Calculated properties

At the ωB97X-D3(BJ) level, the reaction of IrH(PF3)4 with HCl to form IrCl(PF3)4 and H2 in the gas phase shows a length of the new iridium–chlorine bond in the first reaction product of 2.40 Å, a Mayer's bond order for the new iridium-chlorine bond in the first-listed product of 0.65, a Hirshfeld atomic charge of iridium in product 1 of -0.18 e, a bond length d_H-H (new bond in product 2) of 0.76 Å and a Mayer bond order of the new H-H bond in the second product of 1.00. According to ωB97X-D3(BJ), the TS of the gas-phase ligand exchange IrCl(CO)3 + SiH3N(CH3)2 → Ir(N(CH3)2)(CO)3 + SiH3Cl (S = 0 pathway) has a length of the breaking Ir–Cl bond of 3.21 Å, a MBO of the breaking Ir–Cl bond of 0.07, a length of the breaking Si–N bond of 2.85 Å, a MBO of the breaking Si–N bond of 0.11, a length of the forming Ir–N bond of 2.02 Å and a Mayer bond order of the developing iridium–nitrogen bond of 0.59.